DFT results

[r²SCAN+rVV10] indium oxide chloride (Pmmn): In–O nearest-neighbor distance = 2.13 Å, In–Cl nearest-neighbor distance = 2.52 Å
[DFT-r2SCAN] Ag4TeS5 (I4/m): Ag–S nearest-neighbor distance = 2.62 Å, Te–S nearest-neighbor distance = 2.62 Å
[DFT-r2SCAN] lanthanum orthoniobate (P2/c): Nb–O nearest-neighbor distance = 1.85 Å, La–O nearest-neighbor distance = 2.44 Å
[DFT-r2SCAN] pyrochlore neodymium zirconium oxide: Zr–O nearest-neighbor distance = 2.10 Å, Nd–O nearest-neighbor distance = 2.32 Å
[r²SCAN+rVV10] CuAuIn2Te4 (I-4): Cu–Te nearest-neighbor distance = 2.57 Å, Au–Te nearest-neighbor distance = 2.72 Å, In–Te nearest-neighbor distance = 2.81 Å
[DFT-r2SCAN] Ba5HfN4F2 (Amm2): Hf–N nearest-neighbor distance = 2.08 Å, Ba–N nearest-neighbor distance = 2.56 Å, Ba–F nearest-neighbor distance = 2.71 Å
[DFT-r2SCAN] La3ScO6 (Cmc2_1): Sc–O nearest-neighbor distance = 1.97 Å, La–O nearest-neighbor distance = 2.36 Å
[DFT-r2SCAN] KNaGdTaO5 (P4/nmm): Ta–O nearest-neighbor distance = 1.85 Å, Na–O nearest-neighbor distance = 2.27 Å, Gd–O nearest-neighbor distance = 2.44 Å, K–O nearest-neighbor distance = 2.85 Å